First-principles data

r2SCAN predicts that Zr3PSe3 in P21/m, no. 11 has a main component Vzz of the EFG tensor at P of 0.54 ×10²¹ V/m² and a phosphorus electric field gradient (EFG) asymmetry parameter of 0.55.
r2SCAN+rVV10 predicts that K3CeY2S6 in C2/m has a main component Vzz of the EFG tensor at Y of 1.89 ×10²¹ V/m² and an yttrium electric field gradient (EFG) asymmetry parameter of 0.01.
r2SCAN predicts that Ba2CdIrO6 in Fm-3m, no. 225 has a main component Vzz of the EFG tensor at O of 9.40 ×10²¹ V/m², an oxygen electric field gradient (EFG) asymmetry parameter of 0.00, a magnitude of e²qQ/h at the O site of 5.82 MHz and a highest ν_NQR(O) of 1.75 MHz.
r2SCAN predicts that La5Rh2Sb in I4/mcm, no. 140 has a main component Vzz of the EFG tensor at Rh of -1.74 ×10²¹ V/m², a rhodium electric field gradient (EFG) asymmetry parameter of 0.30, a main component Vzz of the EFG tensor at Sb of -1.19 ×10²¹ V/m², an antimony electric field gradient (EFG) asymmetry parameter of 0.00, a magnitude of e²qQ/h at the Sb site of 15.6 MHz and a highest ν_NQR(Sb) of 4.67 MHz.